DFT results

Calculations on a neutral C atom on Si's site in clean Si(001)-2×1, strained by −3.0% in its plane (2.22 nm² cell) with r2SCAN+rVV10 yield a Hirshfeld charge of the C atom (in the ninth atomic layer) of -0.26 e.